First-principles data

Crystal & Space group & Case & Functional & Remark & Result \\
\hline
MgHg$_2$S$_3$ & Cm, monoclinic & - & DFT (LDA) & - & m$_e$* 0.07 mₑ \\
ScNbN2 & P-6m2 & - & DFT-r2SCAN & - & density of states within about 0.4 eV of the Fermi energy 0.181 states/eV per atom; energy per atom referenced to the P63/mmc atomic arrangement 181.2 meV atom⁻¹ \\
Al$_2$Ga$_2$S$_5$Se & C2, monoclinic & - & DFT-HSE06 & - & calculated band gap E$_g$ 2.08 eV \\
Sr$_4$SeTe$_3$ & Cmmm, orthorhombic & +2.4% axial strain along [100] at fixed cross-section & GLLB-SC & doubtful & m$_e$* 0.39 mₑ \\
LiBi & Pm$\bar{3}$m, cubic & - & TPSS & doubtful & total-energy difference E − E_P4/mmm 5.87 meV atom⁻¹ \\
Ag$_3$Mn$_3$VS$_8$ & R$\bar{3}$m, rhombohedral & - & HLE17 & - & magnetic moment 0.87 Bohr magnetons per atom \\
NaYSSe & R3m, rhombohedral & - & DFT-PBEsol & - & volume per atom 23.5 Å³/atom \\
Li$_4$CuBr$_5$ & R3m, rhombohedral & - & DFT-r2SCAN & - & volume per atom 24.2 Å³/atom \\